Simulation summary

Ge substituting for W in free-standing monolayer 2H-WSe2
functional: rev-vdW-DF2
remark: such values missed their lab check
charge-state transition level (0/+1) referenced to the VBM: -0.04 eV
charge-state transition level (0/+1) under the CBM: 1.64 eV
vacuum-aligned ε(+1/0): -5.35 eV
charge-state transition level (-1/0) referenced to the VBM: 0.82 eV
charge-state transition level (-1/0) under the CBM: 0.78 eV
vacuum-aligned ε(0/-1): -4.49 eV

chlorine substituting for oxygen in amorphous indium gallium zinc oxide (In:Ga:Zn = 3:1:1), for EF at the conduction band minimum and ½Cl2 and ½O2 reservoirs, at the oxygen site formerly bound to indium at 2.06, 2.06 and 2.17 Å
functional: DD-PBE0
remark: a learned potential made the glass; not checked against measurements; one site in one model
defect formation energy E^f[X^q] for q = +1: 1.23 eV

InGaZnO4 (amorphous, quench rate = 3 K/ps), O atom (bonded to 1 In and 3 Zn; 2.84 Å from the defect) at interstitial H (charge -1; as a hydroxyl; nearest metals Ga at 2.4 Å, Zn at 2.5 Å, Zn at 2.6 Å, In at 2.7 Å and In at 2.8 Å)
functional: r2SCAN
remark: such values missed their lab check; a learned potential made the glass; metals trap two of the electrons, and in HSE06 such forms are almost never as stable as charge +1; includes a lasting rearrangement of the glass
C_Q (e²qQ/h) of ¹⁷O: 1.07 MHz
EFG asymmetry parameter η: 0.85

InEt3 adsorbed on bare wurtzite ZnO(10-10), intact molecule, surface coverage 0.75 nm^-2
functional: r2SCAN+rVV10
remark: partly dissociated, with a bond stretched by over 18%; at best metastable, as a reacted form is lower in r2SCAN+rVV10
slab deformation energy: 0.76 eV
adsorbate distortion energy: 1.50 eV
interaction energy between the distorted adsorbate and distorted surface: -4.57 eV
ΔEc,nl on adsorption (nonlocal dispersion term): -0.67 eV